First-principles data

When a C atom (in C12H15HfO; bonded to H, 2 C and Hf; one of 8 alike) of the adsorbed product of the step O-Hf(MeCp)2(OMe)* + H2O + H2O → O-Hf(MeCp)2(OH)* + MeOH + H2O (earlier: Hf(MeCp)2Me(OMe) binds at O-H and loses Me as CH4) on α-cristobalite SiO2(101) surface with 4.9 single silanol groups per nm² (coverage 0.61 per nm²) is calculated with PBEsol ΔSCF on r2SCAN+rVV10 geometries (remark: not checked against measurements; the product may have lower forms), the core-level C 1s binding-energy shift (relative to C bonded to H, 2 C and Hf in gaseous Hf(MeCp)2Me(OMe), a mean over 4 such atoms) is 0.42 eV.